Simulation summary

| Compound | System | Theory | Remark | E<sub>act</sub> vs. separately adsorbed reactants [eV] |
|---|---|---|---|---|
| reaction Ru(dmbd)(CO)3* + O* → Ru(CH3C(CH)C(CH2)CH3)(CO)3* + OH* on Ru(10-11) | dmbd: 2,3-dimethylbutadiene | optB88-vdW//rev-vdW-DF2 | the same calculation in rev-vdW-DF2 missed its lab check | 1.62 |
| reaction CHC(O)CC(C)O* + O* → CC(O)CC(C)O* + OH* on the Mo(321) surface | - | rev-vdW-DF2 | this method missed its lab check | 1.64 |